Within ωB97M-V//ωB97X-D3(BJ), gaseous HfCl(NH2)2 (name: diamidochlorohafnium) (remark: not checked against measurements) is found to have a vertical ionization energy of 6.60 eV, a first adiabatic ionization energy of 6.42 eV, a vertical electron affinity (VEA) of 0.39 eV, an adiabatic electron affinity of 0.55 eV and an anion VDE of 0.66 eV.

Within PBE0-D3(BJ)//ωB97X-D3(BJ), gaseous SnCpMe3 (name: (cyclopentadienyl)trimethyltin) (remark: not checked against measurements) is found to have a vertical ionization energy of 7.82 eV, a first adiabatic ionization energy of 7.34 eV, an adiabatic EA (anion rearranges during geometry optimization) of 0.09 eV and a VDE of the rearranged anion of 1.79 eV.

gaseous SrF (name: strontium monofluoride) was studied in CCSD(T)//ωB97X-D3(BJ) (remark: not checked against measurements), where its vertical ionization energy equals 5.47 eV, its first adiabatic ionization energy equals 5.40 eV, its vertical electron affinity (VEA) equals 0.98 eV, its adiabatic electron affinity equals 0.99 eV and its anion VDE equals 1.03 eV.

gaseous Ta(O)Me3 (name: trimethyloxotantalum) was studied in ωB97M-V//ωB97X-D3(BJ) (remark: not checked against measurements), where its vertical ionization energy equals 10.34 eV, its first adiabatic ionization energy equals 9.62 eV, its adiabatic electron affinity equals 0.24 eV and its anion VDE equals 0.89 eV.

gaseous Al(SiH3)2 (name: bis(silyl)aluminium) was studied in CCSD(T)//ωB97X-D3(BJ) (remark: not checked against measurements), where its vertical ionization energy equals 7.20 eV, its first adiabatic ionization energy equals 6.36 eV, its adiabatic electron affinity equals 1.88 eV and its anion VDE equals 2.39 eV.

gaseous SiCl2(OH) (name: dichloro(hydroxo)silicon) was studied in PBE0-D3(BJ)//ωB97X-D3(BJ) (remark: not checked against measurements), where its vertical ionization energy equals 8.94 eV, its first adiabatic ionization energy equals 7.60 eV, its vertical electron affinity (VEA) equals 1.35 eV, its adiabatic electron affinity equals 2.44 eV and its anion VDE equals 3.45 eV.

Within ωB97M-V//ωB97X-D3(BJ), gaseous InH2(AsH3) (name: (arsine)dihydridoindium) (remark: not checked against measurements) is found to have a vertical ionization energy of 6.71 eV, a first adiabatic ionization energy of 5.86 eV, a vertical electron affinity (VEA) of 0.72 eV, an adiabatic electron affinity of 1.33 eV and an anion VDE of 1.82 eV.

gaseous SnMe3Br (name: bromotrimethyltin) was studied in PBE0-D3(BJ)//ωB97X-D3(BJ) (remark: not checked against measurements), where its vertical ionization energy equals 9.34 eV, its first adiabatic ionization energy equals 8.92 eV, its adiabatic electron affinity equals 0.33 eV and its anion VDE equals 1.90 eV.

gaseous nacnac (name: the neutral radical of the N,N'-dimethyl-2,4-pentanediiminato ligand) was studied in r2SCAN-D4//ωB97X-D3(BJ) (remark: not checked against measurements), where its vertical ionization energy equals 7.68 eV, its IE_ad (rearranged cation structure) equals 4.55 eV, its vertical electron affinity (VEA) equals 1.27 eV and its anion VDE equals 1.81 eV.

Within B2GP-PLYP-D3(BJ)//ωB97X-D3(BJ), gaseous ZnMe(O2CH) (name: (formato)(methyl)zinc) (remark: not checked against measurements) is found to have a vertical ionization energy of 10.48 eV, a first adiabatic ionization energy of 9.79 eV, an adiabatic electron affinity of 0.07 eV and an anion VDE of 1.15 eV.

Within B2GP-PLYP-D3(BJ)//ωB97X-D3(BJ), gaseous GeMe2(NH2)2 (name: diaminodimethylgermane) (remark: not checked against measurements) is found to have a vertical ionization energy of 8.81 eV and a first adiabatic ionization energy of 8.18 eV.

gaseous Ru(chd)(CO) (name: carbonyl(1,3-cyclohexadiene)ruthenium) was studied in r2SCAN-D4//ωB97X-D3(BJ) (remark: not checked against measurements), where its vertical ionization energy equals 7.33 eV, its first adiabatic ionization energy equals 6.75 eV, its vertical electron affinity (VEA) equals 0.59 eV, its adiabatic electron affinity equals 0.88 eV and its anion VDE equals 0.94 eV.

Within B2GP-PLYP-D3(BJ)//ωB97X-D3(BJ), gaseous Si(OEt)3 (name: triethoxosilicon) (remark: not checked against measurements) is found to have a vertical ionization energy of 7.35 eV, a first adiabatic ionization energy of 5.71 eV, a vertical electron affinity (VEA) of 0.41 eV, an adiabatic electron affinity of 1.35 eV and an anion VDE of 2.27 eV.

Within ωB97M-V//ωB97X-D3(BJ), gaseous NHEt (name: ethylaminyl radical) (remark: not checked against measurements; spin-contaminated) is found to have a vertical ionization energy of 10.14 eV.

Within CCSD(T)//ωB97X-D3(BJ), gaseous As(vinyl) (name: vinylarsenic) (remark: not checked against measurements) is found to have a vertical ionization energy of 8.38 eV, a first adiabatic ionization energy of 8.32 eV, a vertical electron affinity (VEA) of 0.95 eV, an adiabatic electron affinity of 1.04 eV and an anion VDE of 1.05 eV.

gaseous SiF(OMe)3 (name: fluorotrimethoxysilane) was studied in ωB97M-V//ωB97X-D3(BJ) (remark: not checked against measurements), where its vertical ionization energy equals 10.93 eV and its first adiabatic ionization energy equals 10.01 eV.